crystal, symmetry, system, functional, result
V2H, C222, on the lattice of Ta2H, GGA-PBEsol, DOS within ~0.2 eV of EF 0.904 states/eV per atom; mean Fermi speed 2.430 10⁵ m/s; free-carrier plasma energy averaged over all directions 3.758 eV; direction-averaged ρλ 10.66 10⁻¹⁶ Ω m²
Sn4CO, P2/m, -, HSEsol, DOS within ~0.2 eV of EF 0.246 states/eV per atom